Calculated properties

According to GGA-PBEsol, fluorite-type cobalt disilicide (Fm-3m) (uniaxial [111] strain of -1.2%) (remark: without LO-TO splitting) has a highest zone-center phonon of 354 cm⁻¹. At the HSE06@PBE level, SnZrS2Se2 (P3m1) shows a calculated smallest direct gap of 2.142 eV. According to WC, 3R-RhAgO2 has a calculated smallest direct gap of 0.612 eV. According to GGA-PBE, MoZrN2 (P-6m2) has a density of states within about 0.2 eV of the Fermi level of 0.405 states/eV per atom and a mean Fermi velocity of 4.614 10⁵ m/s. According to PBE+D3(BJ), SnVSe4 (P3m1) has a volume of 22.6 Å³ per atom. At the MACE-MPA-0 (machine-learned potential) level, Al2GaScSe6 (R3) shows an elastic constant C44 of 22.94 GPa, a Poisson's ratio (Hill average) of 0.328, a longitudinal speed of sound in a polycrystal of 4.516 km/s, a transverse speed of sound in a polycrystal of 2.285 km/s and an elastic Debye temperature of 272.0 K. At the GGA-PBEsol level, PbSi2N4 (P2_1/m) shows a volume of 13.0 Å³ per atom. At the HSE06@PBE level, Zn4Te3S (Cm) (+3% uniaxial strain along [010], other dimensions held) shows a calculated band gap of 1.40 eV.